Simulation summary

| compound | symmetry | case | functional | remark | surface energy per unit area [J/m2] |
|---|---|---|---|---|---|
| (310) Bi$_2$GeO$_5$ surface | #36 | - | PBEsol | - | 0.67 |
| (001) SmWO$_3$N surface | #2 | - | r²SCAN | - | 0.82 |
| (11$\bar{2}$0) TlHg$_3$Cd$_3$GeSb$_3$Se$_{12}$ surface | #146 | - | r²SCAN+rVV10 | may be polar | 0.51 |
| chromium technetium carbide CrTc$_2$C$_2$ | #194 | (20$\bar{2}$3) slab, no spin | PBEsol | - | 3.55 |
| magnesium titanium boride MgTiB$_4$ | #47 | (001) slab | r²SCAN | - | 2.87 |
| TiCoB4 | Pbam | (041) surface, no spin | r²SCAN | - | 2.05 |
| NdYIn2O6 | P31m | (10-10) surface | r²SCAN+rVV10 | - | 1.33 |
| osmium aluminum silicide Os$_4$AlSi$_3$ | #146 | (12$\bar{3}$2) slab | r²SCAN | - | 2.67 |
| OsSiTe | P21/c | (21-1) surface | r²SCAN+rVV10 | - | 1.45 |
| (11$\bar{1}$) BaSiO$_3$ surface | #15 | - | r²SCAN | - | 0.62 |
| (0001) Si$_2$O(O$_2$)$_3$ surface | #166 | - | r²SCAN | perhaps lowered by a distortion | 0.56 |
| (331) intermetallic NiAl$_2$ surface | #225 | no spin | r²SCAN | - | 1.67 |
| CsRbZn2MnTe4 | Ima2 | (321) surface | r²SCAN+rVV10 | - | 0.34 |
| Cu3TaTe4 | P-43m | (100) surface | r²SCAN+rVV10 | may be polar | 0.68 |
| (40$\bar{1}$) Y$_2$BC surface | #12 | - | r²SCAN+rVV10 | - | 1.51 |
| (01$\bar{1}$2) calcite-type ScBO$_3$ surface | #167 | - | r²SCAN+rVV10 | - | 1.32 |
| cesium zinc indium arsenide CsZnInAs$_2$ | #119 | (001) slab | r²SCAN+rVV10 | - | 0.37 |
| SrAgAs | P63/mmc | (0001) surface | r²SCAN+rVV10 | - | 1.07 |
| (011) YTa$_2$O$_5$N surface | #7 | - | r²SCAN | - | 1.52 |
| (100) β-BiFeO$_3$ surface | #62 | - | r²SCAN+U | - | 0.84 |
| gallium hafnium tantalum oxide GaHf$_2$TaO$_8$ | #121 | (100) slab | PBEsol | - | 1.43 |
| (100) IrSiS surface | #14 | - | r²SCAN | - | 1.18 |
| TlSbSeS | P-1 | (021) surface | r²SCAN+rVV10 | - | 0.30 |
| (113) intermetallic Cu$_2$In$_3$Sn surface | #42 | - | PBEsol | - | 0.71 |